Relaxed structures from a DFT study of Co on Ti's site in TiO2 (P42/mnm)

They can include metastable forms, forms that only their symmetry keeps from distorting, and reference structures, such as a clean host or a free molecule. Many lattices were held, and may come from another functional. Learned potentials proposed many of the starting structures, and made any amorphous part.

A supercell with the defect (1 Co, 96 O and 47 Ti atoms, charge +2, net moment 3 μB), relaxed in HSE06:
144
Lattice="0 9.1924 8.8595 9.1924 0 -8.8595 0 9.1924 -8.8595" pbc="T T T"
Ti 9.137 9.134 -14.827
O 7.783 7.779 -14.748
O 8.29 5.483 -13.274
O 8.297 10.084 -13.298
Ti 6.971 6.877 -13.242
Ti 9.161 4.537 -11.818
O 7.789 7.788 -11.807
Ti 4.556 9.151 -11.845
O 6.002 10.604 -11.81
O 7.787 12.399 -11.802
Ti 6.899 11.505 -10.387
O 8.301 5.489 -10.333
Ti 6.846 6.928 -10.333
O 5.491 8.298 -10.332
O 3.695 10.094 -10.324
O 8.299 10.094 -10.346
O 5.475 12.892 -10.332
O 8.294 14.719 -10.308
O 7.784 3.195 -8.861
O 6 6.003 -8.854
O 3.193 7.785 -8.862
O 7.789 7.792 -8.86
Co 0.005 9.198 -8.857
Ti 4.609 9.279 -8.875
O 1.356 10.552 -8.854
O 5.999 10.604 -8.855
O 7.788 12.398 -8.856
Ti 9.164 13.829 -8.878
Ti 4.599 4.601 -8.766
O 3.167 12.363 -8.846
O 8.316 0.888 -7.409
Ti 6.974 2.265 -7.436
O 5.488 3.71 -7.373
O 3.71 5.488 -7.372
O 8.299 5.497 -7.377
Ti 6.921 6.914 -7.426
Ti 2.265 6.971 -7.437
O 0.888 8.315 -7.41
O 5.496 8.299 -7.375
O 3.696 10.079 -7.377
O 8.297 10.096 -7.4
Ti 2.195 11.428 -7.386
Ti 6.91 11.532 -7.409
O 5.48 12.894 -7.384
O 8.3 14.71 -7.391
Ti 6.781 15.98 -7.298
Ti 4.521 13.718 -5.955
O 6.008 1.394 -5.904
O 3.188 3.181 -5.888
O 7.793 3.187 -5.905
Ti 9.176 4.55 -5.934
Ti 4.643 4.64 -5.894
O 1.394 6.006 -5.904
O 6.008 6.006 -5.889
O 3.188 7.791 -5.904
O 7.798 7.797 -5.912
Ti 4.588 9.136 -5.944
O 1.398 10.588 -5.892
O 6 10.601 -5.9
O 3.183 12.375 -5.906
O 7.782 12.39 -5.904
O 5.987 15.178 -5.888
Ti 6.849 2.26 -4.464
Ti 2.26 6.844 -4.468
Ti 6.94 6.915 -4.488
O 8.292 10.087 -4.453
Ti 6.839 11.448 -4.465
O 5.482 3.695 -4.422
O 3.696 5.48 -4.423
O 8.297 5.504 -4.423
O 0.891 8.297 -4.438
O 5.504 8.297 -4.424
O 3.708 10.09 -4.414
Ti 2.332 11.437 -4.438
O 0.893 12.905 -4.416
O 5.485 12.887 -4.423
O 3.695 14.677 -4.423
O 5.478 17.487 -4.419
Ti 9.166 9.166 -3.15
Ti 4.53 4.53 -2.966
O 1.412 6.002 -2.952
O 5.995 5.996 -2.968
Ti 0.026 9.218 -3.035
Ti 4.594 9.158 -2.969
O 1.406 10.599 -2.95
O 3.196 12.389 -2.951
Ti 0 13.768 -2.998
Ti 4.613 13.805 -3.021
O 3.167 3.169 -2.949
O 3.206 7.787 -2.943
O 7.81 7.81 -2.919
O 6.029 10.582 -2.935
O 7.807 12.36 -2.926
O 1.389 15.221 -2.933
O 5.995 15.189 -2.942
O 3.17 16.999 -2.925
Ti 6.794 6.802 -1.564
Ti 2.232 2.244 -1.504
O 0.896 3.699 -1.466
O 3.697 5.477 -1.474
Ti 2.305 6.896 -1.528
O 0.9 8.301 -1.486
O 5.519 8.3 -1.456
O 3.714 10.089 -1.473
Ti 2.296 11.557 -1.507
Ti 6.774 11.617 -1.481
O 0.899 12.905 -1.475
O 5.478 12.906 -1.475
O 3.714 14.671 -1.476
Ti 2.427 15.971 -1.483
O 8.325 10.056 -1.361
O 0.863 17.518 -1.361
Ti 0.018 9.214 -0.11
Ti 4.497 4.502 -0.031
Ti 0.02 4.672 -0.035
O 1.409 6.003 0.005
O 6.036 6.041 0.005
O 3.204 7.789 0.004
O 7.913 7.917 -0.004
Ti 4.576 9.223 -0.032
O 1.406 10.601 -0.001
O 6.009 10.601 0
O 3.196 12.391 0.002
O 1.408 15.2 -0.001
Ti 2.335 6.918 1.449
Ti 2.307 11.473 1.429
O 0.889 3.69 1.486
O 3.7 5.481 1.476
O 0.903 8.299 1.459
O 5.521 8.299 1.477
O 3.705 10.088 1.48
O 0.895 12.898 1.485
Ti 0.021 9.218 2.805
Ti 4.624 9.154 2.936
O 1.401 10.591 2.949
Ti 0.025 13.743 2.929
O 1.409 6 2.959
O 3.198 7.782 2.955
Ti 2.258 6.844 4.391
O 0.895 8.291 4.409
O 3.689 10.083 4.437
Ti 2.342 11.495 4.352
O 0.89 12.88 4.432
O 1.344 10.536 5.981
